AlN (P63mc), ordered alloy with B on 1 of 4 Al sites, wurtzite structure, neutral Al3BN4 cell of symmetry Cm, B fills whole (0001) planes, in tension along [0001], other stresses relaxed | DFT (r2SCAN) (remark: the cell distorts with no load, and only one orientation of that was followed; B has broken a bond, so the cell is no longer wurtzite) | deformation energy ΔE at 15% strain in tension 265.7 meV/atom | deformation energy ΔE at 17.5% strain in tension 343.3 meV/atom | deformation energy ΔE at 18.8% strain in tension 382.1 meV/atom | deformation energy ΔE at 20% strain in tension 419.7 meV/atom
stannous oxide (P4/nmm, no. 129), litharge structure, in tension along [001], other stresses relaxed | r2SCAN+rVV10 | deformation energy ΔE at 10% strain in tension 12.5 meV/atom | deformation energy ΔE at 10.6% strain in tension 13.7 meV/atom | deformation energy ΔE at 11.2% strain in tension 15.0 meV/atom | deformation energy ΔE at 11.9% strain in tension 16.2 meV/atom | deformation energy ΔE at 12.5% strain in tension 17.7 meV/atom | deformation energy ΔE at 13.1% strain in tension 18.8 meV/atom
CdTe (F-43m), in compression along [100], other stresses relaxed | DFT (r2SCAN) | strain energy at 24% compressive strain 101.8 meV/atom | strain energy at 26% compressive strain 116.6 meV/atom | strain energy at 28% compressive strain 132.8 meV/atom
niobium disilicide (P6222, no. 180), C40 structure, in shear on (0001) along [01-10], other stresses relaxed | DFT (r2SCAN) | strain energy at 24.5% shear strain 314.7 meV/atom